{"formula": "Sr-Pt-Al compound Sr₂PtAl", "sg": "R3m", "case": "(112̄0)-oriented surface, 10.8 Å thick layer", "xc": "PBEsol", "WF [eV]": 2.96}
{"formula": "niobium molybdenum aluminum carbide Nb₂MoAlC₂", "sg": "P3m1", "case": "neutral Mo vacancy (3-fold site), 48-site supercell", "xc": "BEEF-vdW", "average DOS within approximately ±0.4 eV of the Fermi level [states/eV per atom]": 0.420}
{"formula": "titanium vanadium molybdenum nitride TiV₂MoN₄", "sg": "P3m1", "case": "neutral vanadium vacancy (site 2 of 2), 32-atom simulation cell, with respect to the elemental phases", "xc": "PBEsol", "defect formation energy [eV]": 2.91}
{"formula": "SrCo2PAs", "sg": "I4mm", "case": "Ir substituting for Co, 1 in 10", "xc": "r²SCAN", "remark": "doubtful", "substitutional energy [eV]": -0.21}